Calculated properties

When Ag1 Cl6 Cs2 Sc1 (Fm-3m) is calculated with HSE06 hybrid DFT, the calculated band gap is 4.92 eV. We ran r2SCAN meta-GGA on Au3 Pb1 Rb2 (Pmma) and found that its calculated band gap is 0.00 eV. When LaAgOTe (P4/nmm) is calculated with HSE06 hybrid DFT, the calculated band gap is 2.39 eV. We ran HSE06 hybrid DFT on CsV2I6 (P-31m) and found that its calculated band gap is 0.00 eV. We ran DD-r²SCANH with spin-orbit coupling on H5 Mg1 Rb3 (I4/mcm) and found that its calculated band gap is 5.75 eV. When perovskite TbGaO3 is calculated with HSE06 hybrid DFT (remark: 4f levels left out), the calculated band gap is 5.79 eV. When yttrium oxyorthogermanate (Y2GeO5) (C2/c) is calculated with HSE06 hybrid DFT, the calculated band gap is 5.87 eV. We ran HSE06 hybrid DFT on Y9Ga5S21 (R3) and found that its calculated band gap is 2.63 eV.